{"compound": "ordered Cd0.125Hg0.375Mg0.5S0.25Se0.75", "space_group": "Cm, #8", "method": "DFT (r2SCAN)", "reciprocal of the direction-averaged inverse hole effective mass [m_0]": 0.273, "alloy formation enthalpy from the P3m1 parent compounds Cd2Mg2SSe3 and Hg2Mg2SSe3 [meV/atom]": -2.847}
{"compound": "In7GaAl2P6As4", "space_group": "C2", "method": "DFT (PBEsol)", "remark": "doubtful: it relaxed to a cell whose proportions differ from the given one's by over 8%", "reciprocal of the direction-averaged inverse hole effective mass [m_0]": 0.127, "alloy formation enthalpy from the I-4m2 parent compounds In4AlP3As2 and Ga4AlP3As2 [meV/atom]": 4.684}